Formula, Symmetry, Case, Theory, Substitution energy E_sub [eV]
ordered Si0.5Ge0.25Sn0.25, Ama2, "C replacing Ge, substituted fraction x = 1/8", PBEsol, 1.72